Simulation summary

Within PBEsol, CsSnClBr<sub>2</sub> (space group #47) is found to have a ΔE<sub>f</sub> of -1.35 eV/atom.
FePtNi2 (space group P2/m) was studied in PBE, where its ΔE<sub>f</sub> equals -0.10 eV/atom.
WTiO4 (space group Cmmm) was studied in r2SCAN, where its computed band gap E<sub>g</sub> equals 0.00 eV.
HgMgSeTe (space group #25) was studied in PBE, where its ΔE<sub>f</sub> equals -0.60 eV/atom.
Within r2SCAN, NiFe (space group #187) is found to have a total magnetic moment per atom of 1.71 μB/atom. Measurements on Fe0.5Ni0.5 (alloy, Fm-3m) find a saturation moment per atom of 1.56 μB (single crystal, 300 K, disordered, volume magnetization).
Within r²SCAN+rVV10, SrCaNCl (space group #160) (remark: doubtful) is found to have a hole effective mass (harmonic mean over directions) of 2.740 m0.
Within PBE, L10 NiPd (superlattice with a 1 + 1 repeat) is found to have a D(E) averaged from about 0.4 eV below to about 0.4 eV above E<sub>F</sub> of 1.530 states/eV per atom, a spin polarisation near the Fermi level of -60.84 % and a maximum site-projected spin moment of 0.778 Bohr magnetons.
Sc<sub>2</sub>CdHgIn<sub>2</sub>C<sub>4</sub> (space group #115) (superlattice with a 1 + 1 repeat) was studied in r2SCAN (remark: doubtful: it includes the strain energy of another functional's geometry), where its ΔE<sub>f</sub> equals 0.71 eV/atom.